| Compound | Case | Functional | Remark | Result |
|---|---|---|---|---|
| amorphous SiO2 with 4.1×10¹⁴ OH/cm² | reaction O-H* + Hf(NMe2)4 → O-Hf(NMe2)3* + HNMe2 (Hf(NMe2)4 = tetrakis(dimethylamido)hafnium) at a full inhibitor layer of bis(dimethylamino)dimethylsilane (bound by SiMe2(NMe2)2 + H* → SiC4H12N* + C2H7N; 2.1 per nm²), less one molecule per cell,, 1.45 nm² supercell, gas pressure 10 Pa | transition-state theory on r2SCAN+rVV10 | not checked against measurements; from a constrained structure, not a true saddle; one patch of a glass that a learned potential made; the reference layer relaxed to a lower form; the slab has a lower form; with estimated vibrations | Arrhenius activation energy of the reaction from the adsorbed state (250 °C) 0.13 eV; log10 of the prefactor of the reaction from the adsorbed state in s⁻¹ (250 °C) 9.9; log10 of the rate constant of the reaction from the adsorbed state in s⁻¹ (250 °C) 8.7; log10 of the reverse rate constant in s⁻¹ (250 °C) 0.7; log10 of the reaction probability per collision (250 °C) -4.2 |
| a-InGaZnO4 | Zn atom (bonded to 3 O; 3.21 Å from the defect) at an O vacancy holding one H (charge +1; as H on metal; the missing O was bonded to 2 Ga and 1 Zn; nearest metals Zn at 2.2 Å, Ga at 2.2 Å, Ga at 2.4 Å, Zn at 2.8 Å and Ga at 3.2 Å) | r²SCAN | not checked against measurements; a learned potential made the glass; without the cell's charged background, about 0.2 eV higher per unit of positive charge; with the core hole its sign may differ | initial-state Zn 1s binding-energy shift (relative to its element's mean in the defect-free film) 0.89 eV; initial-state Zn 1s binding-energy shift (relative to the same atom without the defect) 0.09 eV |
| the reaction Ru(EtCp)2(g) + 1/3 CH3CH(CH3)OH(g) → Ru(s) + 1/3 CH3C(CH3)O(g) + 14/3 CH3CCH(g) | - | ωB97M-V with measured sublimation enthalpies | this method missed its lab check | reaction enthalpy at 298 K 8.01 eV |
| CH3* + O* → CH2* + OH* on Mo(111) | - | optB88-vdW//rev-vdW-DF2 | not checked against measurements | reaction energy (each species adsorbed separately) 0.54 eV |